Relaxed structures from a DFT study of interstitial O near the interface of Al2SiO5 on GaN(0001)

They can include metastable forms and reference structures, such as a clean host or a free molecule. Learned potentials proposed many of the starting structures, and made any amorphous part.

A periodic cell (Al30Ga75H4N75O77Si15, charge +2), relaxed in r2SCAN:
276
Lattice="11.4785 0 0 -0.4415 11.47 0 0.5053 -0.5656 23.5528" pbc="T T T"
N 3.566 0.925 0.034
N 7.21 8.594 0.046
N 0.437 1.669 0.072
N 2.656 3.963 0.084
N 8.034 5.559 0.099
N 10.265 7.853 0.096
N 0.984 10.144 0.059
N 9.357 10.872 0.088
Ga 8.437 0.728 0.504
Ga 5.363 1.496 0.498
Ga 5.82 9.831 0.545
Ga 10.652 3.018 0.639
Ga 7.532 3.737 0.554
Ga 4.464 4.518 0.586
Ga 9.842 6.003 0.621
Ga 6.651 6.824 0.62
Ga 3.626 7.549 0.561
Ga 2.807 10.559 0.602
Ga 2.219 2.189 0.691
Ga 1.377 5.273 0.665
Ga 0.565 8.344 0.697
Ga 8.901 9.085 0.734
Ga -0.358 11.385 0.73
N 8.455 0.688 2.486
N 5.379 1.445 2.48
N 7.575 3.741 2.521
N 3.603 7.564 2.547
N 5.827 9.879 2.519
N 2.275 2.189 2.616
N 10.669 2.984 2.59
N 4.485 4.5 2.557
N 1.405 5.289 2.604
N 9.806 6.039 2.578
N 6.696 6.808 2.582
N 0.546 8.335 2.616
N 8.925 9.099 2.648
N 2.744 10.616 2.56
N -0.362 11.377 2.644
Ga 6.699 0.184 3.165
Ga 3.631 0.924 3.197
Ga 0.509 1.703 3.248
Ga 8.891 2.468 3.172
Ga 5.813 3.226 3.162
Ga 2.732 3.989 3.205
Ga 11.118 4.764 3.226
Ga 8.023 5.526 3.181
Ga 4.929 6.284 3.183
Ga 1.87 7.058 3.244
Ga 10.253 7.816 3.24
Ga 7.133 8.592 3.203
Ga 4.069 9.343 3.184
Ga 0.992 10.121 3.248
Ga 9.333 10.898 3.229
N 6.709 0.179 5.128
N 8.912 2.464 5.128
N 5.821 3.23 5.12
N 8.035 5.526 5.14
N 4.934 6.289 5.138
N 4.063 9.35 5.144
N 3.621 0.93 5.154
N 0.526 1.696 5.193
N 2.731 3.986 5.159
N 11.129 4.759 5.168
N 1.859 7.061 5.186
N 10.257 7.829 5.184
N 7.144 8.593 5.157
N 0.981 10.123 5.191
N 9.354 10.889 5.173
Ga 11.562 -0.087 5.831
Ga 8.47 0.692 5.79
Ga 5.381 1.455 5.775
Ga 2.299 2.206 5.813
Ga 10.673 2.975 5.79
Ga 7.585 3.737 5.764
Ga 4.498 4.508 5.776
Ga 1.419 5.27 5.799
Ga 9.802 6.039 5.781
Ga 6.696 6.802 5.769
Ga 3.632 7.571 5.802
Ga 0.544 8.345 5.831
Ga 8.911 9.101 5.795
Ga 5.817 9.868 5.791
Ga 2.748 10.62 5.824
N 8.496 0.683 7.737
N 5.382 1.459 7.719
N 10.693 2.971 7.735
N 7.599 3.729 7.714
N 4.5 4.507 7.724
N 1.432 5.269 7.741
N 9.827 6.035 7.722
N 6.701 6.794 7.718
N 3.642 7.563 7.743
N 8.927 9.088 7.748
N 5.821 9.862 7.743
N 11.566 -0.099 7.791
N 2.303 2.197 7.776
N 0.566 8.355 7.782
N 2.751 10.612 7.783
Ga 6.717 0.192 8.339
Ga 8.048 5.526 8.311
Ga 3.645 0.919 8.41
Ga 0.523 1.693 8.396
Ga 8.935 2.469 8.375
Ga 5.824 3.242 8.361
Ga 2.75 3.996 8.391
Ga 11.149 4.75 8.358
Ga 4.942 6.275 8.399
Ga 1.889 7.05 8.39
Ga 10.272 7.819 8.363
Ga 7.152 8.576 8.36
Ga 4.067 9.323 8.44
Ga 9.35 10.864 8.419
Ga 0.995 10.138 8.471
N 8.074 5.54 10.231
N 6.72 0.217 10.256
N 8.952 2.483 10.33
N 5.822 3.26 10.302
N 11.165 4.744 10.301
N 4.941 6.257 10.348
N 1.901 7.045 10.316
N 10.317 7.802 10.302
N 7.149 8.561 10.3
N 3.654 0.915 10.371
N 0.51 1.688 10.353
N 2.741 3.999 10.354
N 4.067 9.294 10.399
N 9.319 10.845 10.395
N 0.991 10.173 10.471
Ga 5.42 1.46 10.933
Ga 2.296 2.198 10.882
Ga 7.601 3.788 10.861
Ga 1.428 5.293 10.949
Ga 9.831 6.028 10.855
Ga 6.718 6.77 10.891
Ga 0.593 8.327 10.936
Ga 5.844 9.881 10.895
Ga 11.499 -0.071 11.04
Ga 8.447 0.704 10.953
Ga 10.702 2.996 10.982
Ga 4.503 4.505 11.028
Ga 8.912 9.017 10.99
Ga 3.638 7.511 11.12
Ga 2.815 10.604 11.129
H 9.046 8.618 12.464
O 6.035 10.351 12.598
O 2.276 2.05 12.744
O 7.593 3.815 12.708
O 9.787 5.654 12.689
O 6.833 6.386 12.67
O 1.037 8.251 12.717
O 8.389 1.06 12.815
O 5.508 1.794 12.795
O 1.167 5.458 12.837
O 11.126 0.35 12.888
O 11.123 3.14 12.878
O 4.187 4.15 12.88
O 3.593 7.028 12.892
O 3.31 10.592 12.899
Al 7.167 2.237 13.418
Al 0.644 1.759 13.513
Al 11.132 4.819 13.484
Al 8.193 5.424 13.507
Al 3.915 2.226 13.559
Al 2.178 6.597 13.781
Al 9.551 0.153 13.855
O 8.19 10.052 13.967
Si 6.499 10.063 14.076
Si 0.618 8.83 14.165
Al 6.363 7.056 14.269
Si 4.324 4.753 14.414
O 10.545 8.851 14.421
Si 2.905 10.851 14.425
O 1.399 10.193 14.519
O 8.139 7.046 14.583
O 5.937 8.657 14.603
O 3.53 0.963 14.741
O 5.552 5.635 14.849
Al 8.893 8.612 14.832
O 8.735 4.523 14.915
O 1.217 7.52 15.022
O 7.282 2.367 15.089
O 4.26 3.226 15.07
O 2.911 5.358 15.05
O 6.587 -0.297 15.158
O 0.835 1.707 15.17
O 11.166 5.29 15.237
O 9.759 0.708 15.44
O 3.639 10.327 15.847
Si 9.75 4.834 16.058
Al 0.089 6.805 16.346
O 8.629 9.195 16.404
Al 3.971 2.248 16.575
Si 6.86 2.432 16.584
Al 5.283 11.017 16.647
Al 1.229 1.204 16.726
O 5.536 1.448 16.827
Al 2.579 4.778 16.838
Al 9.54 1.111 17.04
O 10.033 3.546 17.002
O 9.709 6.227 16.951
O 0.846 10.864 16.976
O 1.489 3.371 17.091
O 6.621 3.871 17.215
O 11.274 8.318 17.17
O 1.467 6.102 17.264
O 2.892 1.109 17.352
Al 2.728 10.753 17.388
O 7.917 1.622 17.59
O 3.959 3.823 17.58
O 3.912 6.762 17.656
O 6.695 6.835 17.753
Si 8.177 9.64 17.831
O 6.575 10.089 17.768
Al 11.493 3.302 17.935
Si 0.471 9.55 17.881
O 11.226 1.439 17.982
O 2.106 9.14 18.06
O 9.422 -0.361 18.228
Al 8.414 6.758 18.212
Al 2.351 7.372 18.188
O 4.287 10.831 18.213
Al 5.49 4.073 18.528
Si 5.29 6.946 18.523
O 8.499 8.429 18.849
Al 5.477 10.087 19.24
O 11.296 10.162 19.203
Al 10.778 0.096 19.299
O 8.758 5.373 19.297
Al 7.511 1.744 19.419
O 11.268 4.186 19.429
O 0.875 7.286 19.419
O 5.001 8.329 19.379
O 5.306 5.575 19.502
O 9.108 2.622 19.603
O 6.14 2.814 19.61
Si 9.645 4.178 19.808
O 7.131 0.054 19.962
O 2.119 6.951 19.983
O 10.646 0.891 20.927
O 5.298 10.068 21.111
O 1.765 -0.342 21.324
O 1.364 2.571 21.302
O 2.293 4.728 21.285
O 9.392 7.234 21.335
O 2.822 8.933 21.34
O 7.579 1.949 21.37
O 4.554 2.589 21.415
O 10.001 3.913 21.431
O 6.315 7.453 21.366
O 7.995 9.801 21.353
Al 9.371 2.166 21.546
Si 6.175 2.921 21.513
Al 0.41 4.235 21.506
O 6.63 4.466 21.488
Al 5.587 5.852 21.464
O 3.946 6.666 21.455
Al 4.576 8.428 21.457
O 0.136 8.745 21.52
Si 6.738 10.79 21.495
O 0.445 6.137 21.572
Si 2.318 6.327 21.65
Al 7.907 8.083 21.695
Al 0.797 0.995 21.773
Al 3 3.196 21.79
Si 1.479 9.619 21.842
Si 10.866 7.364 21.903
H 4.024 0.363 22.565
H 8.52 5.004 22.632
H 9.87 10.226 22.622
N 7.164 -0.345 23.265
N 9.428 1.937 23.438
N 6.269 2.7 23.429
N 11.666 4.184 23.497
N 5.427 5.714 23.518
N 2.31 6.512 23.455
N 4.596 8.735 23.467

A periodic cell (Al30Ga75H4N75O77Si15, charge +2), relaxed in r2SCAN:
276
Lattice="11.4785 0 0 -0.4415 11.47 0 0.5053 -0.5656 23.5528" pbc="T T T"
N 3.566 0.925 0.033
N 7.21 8.594 0.045
N 0.437 1.67 0.071
N 2.656 3.964 0.083
N 8.034 5.559 0.099
N 10.265 7.853 0.095
N 0.983 10.144 0.059
N 9.356 10.872 0.088
Ga 8.436 0.728 0.504
Ga 5.363 1.496 0.497
Ga 5.82 9.831 0.545
Ga 10.652 3.018 0.639
Ga 7.532 3.737 0.554
Ga 4.464 4.519 0.586
Ga 9.842 6.003 0.621
Ga 6.651 6.824 0.62
Ga 3.625 7.549 0.561
Ga 2.807 10.56 0.601
Ga 2.219 2.189 0.69
Ga 1.377 5.273 0.664
Ga 0.564 8.345 0.697
Ga 8.901 9.085 0.733
Ga -0.358 11.385 0.729
N 8.454 0.688 2.485
N 5.379 1.445 2.479
N 7.575 3.741 2.521
N 3.603 7.564 2.546
N 5.826 9.879 2.518
N 2.274 2.19 2.615
N 10.669 2.984 2.59
N 4.484 4.5 2.556
N 1.405 5.29 2.604
N 9.806 6.04 2.578
N 6.695 6.809 2.582
N 0.546 8.336 2.616
N 8.925 9.1 2.648
N 2.744 10.616 2.56
N -0.363 11.378 2.644
Ga 6.698 0.185 3.164
Ga 3.631 0.924 3.197
Ga 0.508 1.703 3.248
Ga 8.891 2.468 3.172
Ga 5.813 3.227 3.162
Ga 2.732 3.989 3.205
Ga 11.117 4.764 3.226
Ga 8.023 5.526 3.18
Ga 4.928 6.284 3.182
Ga 1.869 7.059 3.243
Ga 10.253 7.816 3.239
Ga 7.133 8.592 3.203
Ga 4.069 9.343 3.184
Ga 0.991 10.121 3.247
Ga 9.332 10.898 3.229
N 6.709 0.179 5.127
N 8.912 2.464 5.128
N 5.821 3.231 5.12
N 8.035 5.526 5.14
N 4.934 6.289 5.137
N 4.062 9.35 5.143
N 3.62 0.93 5.154
N 0.526 1.696 5.193
N 2.731 3.986 5.159
N 11.129 4.759 5.168
N 1.859 7.061 5.186
N 10.257 7.829 5.184
N 7.143 8.593 5.156
N 0.98 10.123 5.191
N 9.354 10.89 5.173
Ga 11.562 -0.087 5.83
Ga 8.47 0.692 5.79
Ga 5.381 1.456 5.775
Ga 2.298 2.206 5.813
Ga 10.673 2.976 5.79
Ga 7.585 3.738 5.763
Ga 4.498 4.508 5.776
Ga 1.419 5.27 5.799
Ga 9.802 6.039 5.781
Ga 6.695 6.802 5.769
Ga 3.632 7.571 5.801
Ga 0.544 8.345 5.83
Ga 8.91 9.102 5.795
Ga 5.816 9.869 5.79
Ga 2.747 10.621 5.823
N 8.496 0.684 7.737
N 5.381 1.459 7.719
N 10.692 2.971 7.734
N 7.598 3.729 7.713
N 4.499 4.507 7.724
N 1.431 5.269 7.741
N 9.827 6.035 7.721
N 6.701 6.794 7.718
N 3.642 7.563 7.742
N 8.927 9.089 7.747
N 5.821 9.863 7.743
N 11.565 -0.099 7.791
N 2.303 2.197 7.776
N 0.566 8.355 7.781
N 2.75 10.612 7.783
Ga 6.717 0.192 8.338
Ga 8.048 5.526 8.31
Ga 3.645 0.919 8.41
Ga 0.523 1.693 8.395
Ga 8.934 2.469 8.375
Ga 5.823 3.242 8.361
Ga 2.749 3.997 8.391
Ga 11.149 4.751 8.358
Ga 4.941 6.275 8.399
Ga 1.888 7.05 8.39
Ga 10.272 7.819 8.362
Ga 7.151 8.576 8.359
Ga 4.066 9.323 8.44
Ga 9.35 10.865 8.419
Ga 0.994 10.138 8.47
N 8.074 5.54 10.231
N 6.719 0.218 10.255
N 8.951 2.484 10.33
N 5.821 3.261 10.302
N 11.165 4.744 10.3
N 4.941 6.257 10.348
N 1.9 7.045 10.315
N 10.316 7.802 10.302
N 7.148 8.561 10.3
N 3.653 0.914 10.372
N 0.51 1.688 10.353
N 2.741 3.999 10.354
N 4.067 9.294 10.398
N 9.319 10.845 10.395
N 0.991 10.173 10.47
Ga 5.419 1.46 10.933
Ga 2.295 2.198 10.882
Ga 7.601 3.788 10.861
Ga 1.428 5.293 10.949
Ga 9.831 6.029 10.854
Ga 6.718 6.77 10.891
Ga 0.592 8.327 10.935
Ga 5.844 9.882 10.895
Ga 11.498 -0.07 11.04
Ga 8.446 0.704 10.953
Ga 10.701 2.996 10.982
Ga 4.502 4.505 11.029
Ga 8.911 9.017 10.99
Ga 3.637 7.511 11.12
Ga 2.815 10.603 11.128
H 9.044 8.615 12.464
O 6.036 10.354 12.597
O 2.275 2.051 12.743
O 7.592 3.815 12.708
O 9.787 5.655 12.689
O 6.832 6.385 12.669
O 1.035 8.25 12.716
O 8.389 1.061 12.815
O 5.507 1.794 12.795
O 1.167 5.457 12.837
O 11.126 0.35 12.888
O 11.122 3.141 12.878
O 4.186 4.149 12.881
O 3.593 7.028 12.891
O 3.31 10.583 12.898
Al 7.166 2.237 13.418
Al 0.643 1.76 13.513
Al 11.132 4.82 13.483
Al 8.192 5.424 13.507
Al 3.914 2.226 13.559
Al 2.178 6.597 13.781
Al 9.55 0.153 13.855
O 8.19 10.052 13.965
Si 6.499 10.064 14.075
Si 0.617 8.829 14.164
Al 6.362 7.055 14.269
Si 4.323 4.752 14.415
O 10.544 8.846 14.422
Si 2.904 10.847 14.423
O 1.397 10.193 14.517
O 8.138 7.046 14.584
O 5.937 8.657 14.6
O 3.528 0.959 14.735
O 5.553 5.634 14.849
Al 8.891 8.612 14.832
O 8.737 4.522 14.914
O 1.219 7.52 15.022
O 7.282 2.368 15.089
O 4.257 3.225 15.071
O 2.912 5.36 15.051
O 6.587 -0.297 15.158
O 0.833 1.712 15.171
O 11.166 5.292 15.236
O 9.759 0.709 15.44
O 3.639 10.326 15.846
Si 9.75 4.835 16.057
Al 0.089 6.807 16.345
O 8.628 9.197 16.402
Al 3.971 2.253 16.581
Si 6.86 2.432 16.583
Al 5.283 11.018 16.646
Al 1.229 1.204 16.724
O 5.535 1.449 16.827
Al 2.583 4.785 16.841
O 9.707 6.228 16.95
Al 9.54 1.111 17.04
O 10.034 3.548 17.002
O 0.847 10.865 16.974
O 1.493 3.376 17.093
O 6.623 3.872 17.215
O 11.273 8.319 17.169
O 2.892 1.109 17.35
O 1.464 6.105 17.265
Al 2.728 10.754 17.386
O 7.917 1.622 17.589
O 3.962 3.826 17.583
O 3.908 6.756 17.657
O 6.693 6.834 17.751
Si 8.177 9.641 17.83
O 6.574 10.089 17.767
Al 11.496 3.304 17.934
Si 0.471 9.551 17.881
O 11.227 1.441 17.981
O 2.106 9.14 18.058
O 9.422 -0.36 18.228
Al 8.412 6.758 18.211
Al 2.349 7.373 18.189
O 4.287 10.832 18.212
Al 5.493 4.075 18.529
Si 5.289 6.945 18.522
O 8.497 8.428 18.848
Al 5.476 10.087 19.238
O 11.297 10.164 19.202
Al 10.779 0.098 19.299
O 8.758 5.372 19.296
Al 7.512 1.744 19.419
O 11.269 4.186 19.429
O 0.875 7.288 19.421
O 4.998 8.329 19.375
O 5.307 5.575 19.503
O 9.109 2.621 19.602
O 6.141 2.814 19.61
Si 9.645 4.178 19.807
O 7.131 0.054 19.962
O 2.12 6.953 19.984
O 10.646 0.892 20.926
O 5.298 10.067 21.11
O 1.764 -0.341 21.324
O 1.364 2.571 21.301
O 2.293 4.728 21.283
O 9.392 7.234 21.334
O 2.822 8.936 21.34
O 7.58 1.949 21.37
O 4.554 2.59 21.414
O 10 3.914 21.43
O 6.314 7.454 21.364
O 7.995 9.802 21.352
Al 9.372 2.167 21.545
Si 6.175 2.922 21.512
Al 0.41 4.235 21.505
O 6.63 4.467 21.488
Al 5.587 5.853 21.465
O 3.945 6.667 21.455
Al 4.575 8.428 21.457
O 0.135 8.745 21.52
Si 6.738 10.79 21.494
O 0.445 6.137 21.572
Si 2.317 6.327 21.649
Al 7.907 8.083 21.694
Al 0.797 0.996 21.773
Al 3 3.196 21.789
Si 1.479 9.619 21.842
Si 10.866 7.364 21.902
H 4.024 0.364 22.565
H 8.52 5.004 22.632
H 9.869 10.226 22.622
N 7.164 -0.345 23.264
N 9.428 1.937 23.438
N 6.269 2.7 23.429
N 11.666 4.184 23.496
N 5.427 5.714 23.517
N 2.309 6.512 23.454
N 4.596 8.736 23.466

A periodic cell (Al30Ga75H4N75O77Si15, charge +2), relaxed in r2SCAN:
276
Lattice="11.4785 0 0 -0.4415 11.47 0 0.5053 -0.5656 23.5528" pbc="T T T"
N 3.557 0.928 0.024
N 0.457 1.669 0.035
N 0.947 10.116 0.039
N 2.665 3.967 0.106
N 8.026 5.564 0.11
N 10.246 7.848 0.095
N 7.189 8.608 0.053
N 9.335 10.883 0.097
Ga 8.424 0.74 0.505
Ga 5.348 1.51 0.499
Ga 5.787 9.837 0.541
Ga 10.671 3.031 0.609
Ga 7.535 3.742 0.561
Ga 4.465 4.521 0.59
Ga 1.391 5.313 0.631
Ga 9.831 6.003 0.629
Ga 6.646 6.828 0.626
Ga 3.609 7.545 0.559
Ga 2.779 10.559 0.576
Ga 2.221 2.203 0.689
Ga 0.55 8.327 0.723
Ga 8.884 9.094 0.743
Ga -0.372 11.399 0.719
N 8.44 0.696 2.483
N 5.367 1.453 2.477
N 7.568 3.744 2.524
N 3.599 7.57 2.544
N 5.805 9.886 2.509
N 2.729 10.617 2.537
N 2.269 2.194 2.614
N 10.67 2.99 2.567
N 4.484 4.506 2.559
N 1.401 5.297 2.591
N 9.798 6.042 2.582
N 6.687 6.814 2.583
N 0.528 8.341 2.634
N -0.371 11.387 2.631
N 8.911 9.105 2.652
Ga 6.686 0.191 3.163
Ga 3.619 0.927 3.191
Ga 0.504 1.713 3.243
Ga 8.893 2.475 3.165
Ga 5.807 3.231 3.169
Ga 2.724 3.999 3.198
Ga 11.12 4.768 3.216
Ga 8.014 5.529 3.182
Ga 4.92 6.29 3.187
Ga 1.863 7.06 3.24
Ga 10.237 7.818 3.247
Ga 7.115 8.598 3.2
Ga 4.051 9.347 3.183
Ga 0.978 10.129 3.243
Ga 9.322 10.907 3.223
N 6.7 0.185 5.126
N 3.613 0.935 5.149
N 8.908 2.47 5.124
N 5.813 3.233 5.125
N 8.023 5.528 5.139
N 4.925 6.293 5.141
N 4.053 9.355 5.141
N 0.52 1.704 5.188
N 2.725 3.991 5.157
N 11.126 4.761 5.16
N 1.853 7.065 5.184
N 10.243 7.832 5.187
N 7.129 8.598 5.151
N 0.972 10.132 5.185
N 9.345 10.899 5.164
Ga 11.551 -0.077 5.823
Ga 8.463 0.698 5.79
Ga 5.372 1.458 5.78
Ga 2.292 2.213 5.814
Ga 10.668 2.982 5.791
Ga 7.578 3.739 5.765
Ga 4.489 4.512 5.78
Ga 1.413 5.275 5.8
Ga 9.793 6.036 5.772
Ga 6.686 6.807 5.772
Ga 3.623 7.575 5.804
Ga 0.536 8.349 5.82
Ga 8.896 9.111 5.785
Ga 5.807 9.874 5.791
Ga 2.741 10.627 5.818
N 8.49 0.687 7.739
N 5.375 1.461 7.726
N 10.687 2.977 7.737
N 7.59 3.727 7.716
N 4.492 4.51 7.73
N 1.427 5.277 7.746
N 9.816 6.026 7.707
N 6.692 6.796 7.72
N 3.635 7.566 7.748
N 8.911 9.1 7.731
N 5.817 9.866 7.742
N 11.554 -0.087 7.779
N 2.298 2.204 7.782
N 0.557 8.361 7.768
N 2.752 10.619 7.773
Ga 6.714 0.191 8.344
Ga 8.039 5.524 8.31
Ga 10.25 7.819 8.324
Ga 3.637 0.922 8.417
Ga 0.516 1.698 8.401
Ga 8.931 2.471 8.381
Ga 5.816 3.246 8.368
Ga 2.744 4.005 8.405
Ga 11.145 4.756 8.362
Ga 4.934 6.277 8.409
Ga 1.877 7.06 8.393
Ga 7.147 8.577 8.364
Ga 4.065 9.328 8.437
Ga 0.989 10.152 8.441
Ga 9.347 10.865 8.421
N 8.063 5.532 10.229
N 10.279 7.797 10.239
N 6.72 0.212 10.266
N 8.951 2.481 10.34
N 5.812 3.263 10.313
N 11.167 4.753 10.306
N 1.88 7.071 10.329
N 7.149 8.556 10.303
N 3.648 0.913 10.386
N 0.504 1.693 10.359
N 2.737 4.013 10.372
N 4.93 6.257 10.361
N 4.075 9.297 10.391
N 0.993 10.194 10.418
N 9.325 10.842 10.4
Ga 9.821 6.037 10.84
Ga 5.419 1.46 10.928
Ga 2.288 2.207 10.889
Ga 7.596 3.784 10.867
Ga 6.713 6.768 10.897
Ga 0.538 8.356 10.857
Ga 5.849 9.875 10.908
Ga 11.506 -0.072 11.048
Ga 8.453 0.696 10.955
Ga 10.702 3.006 10.994
Ga 1.424 5.315 10.971
Ga 8.917 9.006 10.996
Ga 4.498 4.506 11.065
Ga 3.625 7.523 11.12
Ga 2.802 10.588 11.115
H 9.1 8.608 12.469
O 0.51 8.474 12.64
O 6.129 10.296 12.615
O 2.271 2.057 12.747
O 7.588 3.788 12.717
O 9.777 5.654 12.668
O 6.83 6.361 12.672
O 8.396 1.026 12.827
O 5.517 1.753 12.795
O 11.141 0.355 12.909
O 11.134 3.161 12.887
O 4.196 4.128 12.927
O 1.188 5.484 12.863
O 3.555 7.057 12.885
O 3.251 10.397 12.894
Al 7.172 2.206 13.423
Al 0.649 1.78 13.535
Al 11.13 4.853 13.486
Al 8.199 5.391 13.512
Al 3.918 2.162 13.562
Al 9.565 0.143 13.864
Al 2.323 6.418 13.898
O 8.293 9.984 14.023
Si 6.576 10.006 14.098
Si 0.603 8.765 14.173
Al 6.364 7.008 14.279
Si 2.85 10.756 14.404
Si 4.385 4.647 14.494
O 1.306 10.172 14.543
O 8.128 6.991 14.602
O 5.978 8.617 14.631
O 3.497 0.858 14.657
O 8.808 4.493 14.897
O 5.613 5.559 14.869
O 1.44 7.557 14.924
O 10.666 8.355 14.891
Al 8.914 8.512 14.931
O 7.337 2.321 15.094
O 4.345 3.105 15.08
O 2.993 5.262 15.141
O 6.646 -0.349 15.172
O 0.842 1.765 15.202
O 11.177 5.381 15.211
O 9.809 0.666 15.456
O 3.613 10.267 15.84
Si 9.789 4.897 16.051
Al 11.506 7.01 16.203
O 8.636 9.186 16.464
Al 4.041 2.269 16.646
Si 6.91 2.403 16.586
Al 5.296 10.984 16.631
Al 1.256 1.245 16.748
O 5.586 1.411 16.836
O 9.681 6.302 16.914
O 10.074 3.638 17.028
O 0.873 10.87 17.018
Al 9.564 1.056 17.05
Al 2.572 4.845 17.134
O 1.434 6.272 17.127
O 1.522 3.382 17.196
O 6.676 3.847 17.207
O 2.931 1.111 17.324
O 11.321 8.295 17.422
Al 2.736 10.755 17.373
O 4.031 6.875 17.512
O 7.965 1.607 17.607
O 4.049 3.807 17.584
O 6.754 6.89 17.738
O 6.589 10.08 17.805
Si 8.188 9.63 17.892
O 11.224 1.457 17.986
Al 11.492 3.335 17.975
Al 2.45 7.416 18.015
Si 0.495 9.597 17.985
Al 8.458 6.778 18.219
O 2.12 9.152 18.194
O 4.29 10.812 18.191
O 9.44 -0.369 18.279
Al 5.561 4.081 18.529
Si 5.342 6.974 18.484
O 8.525 8.432 18.917
O 2.578 5.19 19.098
Al 5.468 10.099 19.244
Al 10.786 0.159 19.329
O 8.771 5.372 19.279
O 11.356 10.268 19.287
Al 7.545 1.737 19.438
O 5 8.326 19.401
O 11.281 4.214 19.475
O 5.361 5.603 19.456
O 9.15 2.617 19.618
O 6.188 2.819 19.613
O 2.287 6.448 19.593
Si 9.649 4.192 19.828
O 7.062 0.061 19.984
O 10.722 0.923 20.954
O 5.216 10.058 21.115
O 1.889 -0.438 21.338
O 1.445 2.589 21.269
O 2.386 8.357 21.322
O 7.927 9.8 21.345
O 7.614 1.947 21.373
O 4.579 2.759 21.394
O 9.999 3.945 21.45
O 0.448 6.322 21.409
O 3.999 6.639 21.44
O 9.32 7.158 21.36
O 6.334 7.429 21.359
Al 4.694 8.335 21.427
Si 6.22 2.955 21.511
Al 0.435 4.312 21.492
O 6.726 4.485 21.469
O 2.223 4.85 21.508
Al 5.619 5.815 21.471
O 11.326 8.88 21.542
Si 6.677 10.793 21.512
Al 9.412 2.184 21.567
Si 2.316 6.538 21.608
Al 0.924 0.981 21.732
Al 7.897 8.088 21.709
Al 3.012 3.311 21.801
Si 1.32 9.508 21.844
Si 10.784 7.395 21.909
H 4.005 0.37 22.557
H 8.512 5.009 22.643
H 9.866 10.231 22.633
N 7.134 -0.339 23.267
N 9.433 1.945 23.448
N 6.277 2.707 23.419
N 4.561 8.733 23.406
N 11.665 4.218 23.478
N 5.427 5.714 23.509
N 2.304 6.551 23.479
